orthorhombic titanium monosilicide in Cmmm
functional: GGA-PBE
lowest optical phonon at the zone centre (negative if imaginary): 139.9 cm⁻¹

monoclinic CN3NbW3 in Cm
functional: PET-OMAD-S (machine-learned potential)
lowest optical phonon at the zone centre (negative if imaginary): 52.39 cm⁻¹

δ′-NbN in P63/mmc
functional: GGA-PBE
lowest optical phonon at the zone centre (negative if imaginary): 169.4 cm⁻¹

LiTaO3 in Pm-3m
functional: GGA-PBE
lowest optical phonon at the zone centre (negative if imaginary): -225.3 cm⁻¹
mean electronic relative permittivity: 5.242
long-wavelength refractive index (mean over directions): 2.289
birefringence (extraordinary less ordinary index): 0.000
measured: LiTaO3 (R3c): electronic permittivity 4.53 (single crystal, along c, 300 K, infrared reflectivity fit), refractive index 2.176 (single crystal, n0), size of the birefringence 0.002 (stoichiometric composition)

RbCdF3 in Pm-3m
functional: GGA-PBE
lowest optical phonon at the zone centre (negative if imaginary): 56.44 cm⁻¹
mean electronic relative permittivity: 2.388
long-wavelength refractive index (mean over directions): 1.545
birefringence (extraordinary less ordinary index): 0.000

alpha-molybdenum disilicide in I4/mmm
functional: DFT-LDA
lowest optical phonon at the zone centre (negative if imaginary): 279.8 cm⁻¹

hexagonal CLi6Se in P-6m2
functional: PET-OMat-S (machine-learned potential)
lowest optical phonon at the zone centre (negative if imaginary): 105.6 cm⁻¹

hexagonal BaBiLi in P-6m2
functional: GGA-PBEsol
lowest optical phonon at the zone centre (negative if imaginary): 62.93 cm⁻¹

trigonal Al2Co in P-3m1, at 8 GPa
functional: EAM (force field)
lowest optical phonon at the zone centre (negative if imaginary): 192.8 cm⁻¹

Mg6O5S in P2/m
functional: GGA-PBEsol
lowest optical phonon at the zone centre (negative if imaginary): 111.6 cm⁻¹

HgCd2O3 in Cm
functional: SevenNet-l3i5 (machine-learned potential)
lowest optical phonon at the zone centre (negative if imaginary): 30.99 cm⁻¹

AsBrZr, free-standing 2D crystal, isotropic in-plane strain of +2%
functional: GGA-PBE
lowest optical phonon at the zone centre (negative if imaginary): 78.98 cm⁻¹